| Crystal | Space group | System | Functional | Remark | Result |
|---|---|---|---|---|---|
| hafnium dioxide | Pca2$_{1}$, No. 29 | Ti incorporated on the Hf sublattice (Ti$_{\mathrm{Hf}}$), charge +2, spin 1, about C1 symmetry, nucleus: Ti with 7 O at 1.91 to 2.25 Å, part of the defect, 2.25 Å from the atom with the most spin | PBEsol on HSE06 geometries | a lower, rearranged state exists; the electron may be partly the host's own | net unpaired spin inside the atomic Voronoi polyhedron -0.040 electrons |
| c-indium sesquioxide | - | vanadium incorporated on the In sublattice, charge +1, spin 1/2, on the In site with 6 O at a mean 2.19 Å, about C2 symmetry, nucleus: V with 6 O at 1.88 to 2.19 Å, part of the defect and with the most spin | HSE06 | - | net unpaired spin inside the atomic Voronoi polyhedron 1.005 electrons; l = 0 projected spin population in the atom's PAW sphere 0.007 electrons; p-orbital spin population in the atom's PAW sphere 0.008 electrons; d contribution to the site's PAW-sphere spin magnetisation 0.983 electrons |
| diamond-cubic Ge | Fd-3m | Bi on Ge's site next to S on Ge's site, at the measured lattice, charge 0, spin 1/2, about Cs symmetry, nucleus: Ge with 3 Ge at 2.44 to 2.47 Å and 1 S at 2.67 Å, with the most spin | DD-PBE0 on HSE06 geometries | this charge is never the stable one; sensitive to the k-mesh | net unpaired spin inside the atomic Voronoi polyhedron 0.310 electrons |
| rutile stannic oxide | P4$_{2}$/mnm, No. 136 | Sb–vacancy complex (Sb$_{\mathrm{Sn}}$–V$_{\mathrm{Sn}}$), charge -2, spin 1/2, about C1 symmetry, nucleus: Sb with 6 O at 1.88 to 2.07 Å, part of the defect, 5.11 Å from the atom with the most spin | DD-PBE0 on HSE06 geometries | not fully relaxed | net unpaired spin inside the atomic Voronoi polyhedron 0.000 electrons |
| diamond cubic Si | Fd-3m | Bi on Si's site next to C on Si's site, charge 0, spin 1/2, about C3v symmetry, nucleus: Si with 4 Si at 2.35 to 2.36 Å, 8.14 Å from the atom with the most spin, mean of 3 alike | r²SCAN on HSE06 geometries | - | net unpaired spin inside the atomic Voronoi polyhedron 0.015 electrons |
| HfSiO4 | I41/amd | Al on Si's site next to Si on Hf's site, charge -2, spin 1/2, about C1 symmetry, nucleus: Si with 3 O at 1.67 to 1.77 Å, part of the defect and with the most spin | HSE06 | - | net unpaired spin inside the atomic Voronoi polyhedron 0.624 electrons; l = 0 projected spin population in the atom's PAW sphere 0.252 electrons; p-orbital spin population in the atom's PAW sphere 0.159 electrons; d contribution to the site's PAW-sphere spin magnetisation 0.004 electrons |
| monoclinic zirconium oxide | - | C–La complex (C$_{\mathrm{O}}$–La$_{\mathrm{Zr}}$), charge 0, spin 1/2, on the O site with 4 Zr at a mean 2.21 Å, about C1 symmetry, nucleus: La with 6 O at 2.25 to 2.46 Å and 1 C at 2.57 Å, part of the defect, 2.57 Å from the atom with the most spin | DD-PBE0 on HSE06 geometries | - | net unpaired spin inside the atomic Voronoi polyhedron 0.028 electrons |
| HZO | Pc, No. 7 | F–Ti complex (F$_{\mathrm{O}}$–Ti$_{\mathrm{Hf}}$), polar orthorhombic phase, Hf and Zr in alternate (001) planes, charge 0, spin 1/2, on the O site with 2 Hf and 1 Zr at a mean 2.11 Å, about C1 symmetry, nucleus: Ti with 6 O at 2.02 to 2.43 Å and 1 F at 2.15 Å, part of the defect and with the most spin | PBEsol on HSE06 geometries | - | net unpaired spin inside the atomic Voronoi polyhedron 0.828 electrons |
| zinc-blende silicon carbide | - | Ni incorporated on the Si sublattice (Ni$_{\mathrm{Si}}$), 3C polytype, charge -1, spin 3/2, about Td symmetry, nucleus: Si with 4 C at 1.85 to 1.90 Å, 3.07 Å from the atom with the most spin, mean of 12 alike | HSE06 | - | net unpaired spin inside the atomic Voronoi polyhedron 0.014 electrons; d contribution to the site's PAW-sphere spin magnetisation 0.007 electrons |
| β-silicon nitride | - | C–Hf complex (C$_{\mathrm{Si}}$–Hf$_{\mathrm{Si}}$), charge +1, spin 1/2, about C1 symmetry, nucleus: Hf with 5 N at 1.99 to 2.78 Å, part of the defect, 3.22 Å from the atom with the most spin | HSE06 | - | net unpaired spin inside the atomic Voronoi polyhedron -0.005 electrons; d contribution to the site's PAW-sphere spin magnetisation -0.003 electrons |
| quartz (silicon dioxide) | P3$_{2}$21, No. 154 | Ir in an interstitial position (Ir$_{\mathrm{i}}$), charge 0, spin 1/2, about C1 symmetry, nucleus: Si with 4 O at 1.61 to 1.63 Å, 2.67 Å from the atom with the most spin | DD-PBE0 on HSE06 geometries | - | net unpaired spin inside the atomic Voronoi polyhedron -0.001 electrons |
| alpha-aluminium oxide | - | Re incorporated on the Al sublattice (Re$_{\mathrm{Al}}$), charge +2, spin 1, about C1 symmetry, nucleus: Re with 6 O at 1.88 to 2.00 Å, part of the defect and with the most spin | HSE06 | - | net unpaired spin inside the atomic Voronoi polyhedron 1.463 electrons; l = 0 projected spin population in the atom's PAW sphere 0.014 electrons; p-orbital spin population in the atom's PAW sphere 0.015 electrons; d contribution to the site's PAW-sphere spin magnetisation 1.530 electrons |
| diamond (carbon) | - | substitutional Zn (Zn$_{\mathrm{C}}$), charge 0, spin 1, about C2v symmetry, nucleus: C with 4 C at 1.49 to 1.56 Å, 1.49 Å from the atom with the most spin, mean of 4 alike | r²SCAN on HSE06 geometries | - | net unpaired spin inside the atomic Voronoi polyhedron 0.005 electrons |
| cubic yttrium(III) oxide | Ia-3, No. 206 | F–Hf complex (F$_{\mathrm{O}}$–Hf$_{\mathrm{Y}}$), charge -1, spin 1/2, on the Y site with 6 O at a mean 2.28 Å, about C1 symmetry, nucleus: Y with 6 O at 2.23 to 2.36 Å, 3.76 Å from the atom with the most spin | DD-PBE0 on HSE06 geometries | - | net unpaired spin inside the atomic Voronoi polyhedron 0.117 electrons |
| gallium(III) nitride | - | Mn–Be complex (Mn$_{\mathrm{Ga}}$–Be$_{\mathrm{i}}$), charge +2, spin 2, about Cs symmetry, nucleus: Ga with 4 N at 1.92 to 1.95 Å, 3.24 Å from the atom with the most spin, mean of 2 alike | HSE06 | - | net unpaired spin inside the atomic Voronoi polyhedron 0.012 electrons; l = 0 projected spin population in the atom's PAW sphere 0.003 electrons; p-orbital spin population in the atom's PAW sphere 0.006 electrons; d contribution to the site's PAW-sphere spin magnetisation 0.003 electrons |
| hexagonal La2O3 | P-3m1 | F on O's site next to a vacancy of O, charge -2, spin 3/2, on the O site with 6 La at a mean 2.73 Å and the O site with 4 La at a mean 2.39 Å, about Cs symmetry, nucleus: La with 6 O at 2.31 to 2.73 Å and 1 F at 2.96 Å, 3.83 Å from the atom with the most spin | DD-PBE0 on HSE06 geometries | the ground state is unsure | net unpaired spin inside the atomic Voronoi polyhedron 0.164 electrons |